Computed values

compound & system & functional & remark & result \\
\hline
amorphous SiO$_2$ with 4.1 OH/nm² & band of the Si-O stretch of OH bonded to Si (mixed with the bend of OH bonded to Si; motion of the slab's own bonds; the lower in wavenumber of 2 such; one mode per cell) at the reacting site before the step O-H* + (O)2MoCl3* → (O)3MoCl2* + HCl (earlier: MoCl5 binds at O-H and loses Cl as HCl, then the grafted group loses Cl as HCl to another O-H), computational cell 1.5 nm² in area & r2SCAN+rVV10 & one small patch, and a learned potential made the glass & mean length of the stretching bonds 1.630 Å \\
NH$_2$/NH-terminated β-Si$_3$N$_4$(0001) (6.0 NH$_2$ nm⁻², 6.0 NH nm⁻²) & band of the Si-N stretch of NH2 bonded to Hf and Si (one mode per cell) at the reacting site after the step N-H* + Hf(NMe2)4 → N-Hf(NMe2)3* + HNMe2, computational cell 1.5 nm² in area & r2SCAN+rVV10 & the product may have lower forms & mean length of the stretching bonds 1.760 Å; Cartesian force constant between the bond's two atoms (along the bond) 16.8 eV/Å² \\
Si(001)-(2×1):H surface & band of the Si-H stretch of SiH bonded to three Si (one mode per cell) at the reacting site before the step H* + H* → H2(g) (at neighbouring atoms of two dimers in one row (Si-H and Sn-H)), computational cell 2.4 nm² in area & DFT-PBEsol & - & mean length of the stretching bonds 1.506 Å \\